Simulation summary

Within a mean-field microkinetic model on optB88-vdW//rev-vdW-DF2 (worse than guessing on published processes), thermal ALD of WSi2 on Si-terminated tetragonal WSi2(112) from WBr5, then SiH3N(CH3)2 (doses: 10 Pa for 2 s then 100 Pa for 10 s, with 5 s purges) (remark: this model missed its lab check; growth from the precursor alone may be false; some by-products' volatility is assumed; saturation is unsure, as dense layers rebuild the surface; self-limited growth; the amount may depend on the film's assumed reach) is found to have a net Si atom uptake per ALD cycle at 300 °C of 11 atoms/nm² and a net W atom uptake per ALD cycle at 300 °C of 5.6 atoms/nm².
TaCl5/SiCl4/H2 thermal ALD of TaSi2 (dosed in that order) on Si-terminated TaSi2(10-12) (doses: 10 Pa for 2 s then 100 Pa for 10 s then 100 Pa for 10 s, with 5 s purges) was studied in a mean-field microkinetic model on optB88-vdW//rev-vdW-DF2 (worse than guessing on published processes) (remark: this model missed its lab check; some by-products' volatility is assumed; no growth of TaSi2; that may be false, as this functional puts deposition too far uphill; not yet steady), where its net Si atom uptake per ALD cycle at 100 °C equals -0.014 atoms/nm², its net Ta atom uptake per ALD cycle at 100 °C equals 0.00 atoms/nm², its net Si atom uptake per ALD cycle at 200 °C equals -0.072 atoms/nm² and its net Ta atom uptake per ALD cycle at 200 °C equals 0.00 atoms/nm².
Within a mean-field microkinetic model on optB88-vdW//rev-vdW-DF2 (worse than guessing on published processes), thermal ALD of TiSi2 on Si-terminated C54-TiSi2(111) from Ti(N(CH3)2)4, then Si2Cl6, then H2 (doses: 10 Pa for 2 s then 100 Pa for 10 s then 100 Pa for 10 s, with 5 s purges) (remark: this model missed its lab check; growth from the precursor alone may be false; the model has no sink for the precursor's carbon, so any that stays limits growth; saturation is unsure, as dense layers rebuild the surface; no growth of TiSi2, with solid C favoured; that may be false, as this functional puts deposition too far uphill; the precursor alone deposits more if its residues can form a compound; not yet steady) is found to have a net Si atom uptake per ALD cycle at 300 °C of 0.014 atoms/nm² and a net Ti atom uptake per ALD cycle at 300 °C of 0.00 atoms/nm².
TiSi growth by thermal ALD from sequential pulses of TiCl4 and SiH3Cl on Si-terminated TiSi(210) (indexed with b < c < a) (doses: 10 Pa for 2 s then 100 Pa for 10 s, with 5 s purges) was studied in a mean-field microkinetic model on optB88-vdW//rev-vdW-DF2 (worse than guessing on published processes) (remark: this model missed its lab check; no growth of TiSi; that may be false, as this functional puts deposition too far uphill), where its net Si atom uptake per ALD cycle at 400 °C equals 0.12 atoms/nm² and its net Ti atom uptake per ALD cycle at 400 °C equals 0.057 atoms/nm².